DFT results

Formula; Space group; Case; Method; Remark; Work function φ [eV]
(11-20)-oriented SrCaNi3 surface; P3m1; 8.0 Å film; DFT-r2SCAN; -; 3.0
(10-10)-oriented HfPdNiAl surface; P-3m1; 10.8 Å film; DFT-r2SCAN; -; 3.9
In4GeS3; Pmmn; (001) surface, 8.5 Å film; DFT-PBEsol; -; 4.4
MnPd2Sn; Fm-3m; (110) surface, 4.5 Å film; DFT-HSE06; -; 4.2
WPt2Ni2; C2/m; (001) surface, 8.6 Å film; DFT-HSE06; -; 4.9
Nb2VSe4; C2/m; (010) surface, 8.6 Å film; DFT-r2SCAN; not the ground state; 4.5
Pt3Se4Te2; -; neutral v_Se (site 1 of 4) in a sheet, 27-atom cell; DFT-PBEsol; doubtful; 4.8
MgYPdAg; F-43m; (110) surface, 12.0 Å film; v2-sregTM; -; 3.5
(10-10)-oriented Mg5Bi surface; R32; 4.8 Å film; DFT-r2SCAN; -; 3.6
V4Rh4Co; I4/mmm; (001) surface, 7.3 Å film; DFT-PBEsol; -; 4.6
Fe2CoPdNi2; -; (100) film, about 11 Å thick (on the ordered crystal's own axes), with Au for the outermost Ni; DFT-HSE06; -; 4.2
(110)-oriented Mn2FePtNi2 surface; P4mm; 7.7 Å film; DFT-PBEsol; -; 4.7
(0001)-oriented Mn2PtNi9 surface; P-3m1; 6.1 Å film; DFT-r2SCAN; -; 4.9
ScBiSb2Se6; -; neutral v_Sb (3-fold site) in a sheet, 20-atom cell; DFT-HSE06; doubtful; 6.1
RhNiAl2; -; (110) film, about 12 Å thick, with Ti for the outermost Al; DFT-HSE06; -; 4.5
Hf3TaSe8; -; sheet; DFT-r2SCAN; -; 5.0